DFT results

* InP, O in an interstitial position: r2SCAN+rVV10 nearest-neighbour O–P distance, charge state 0 1.60 angstrom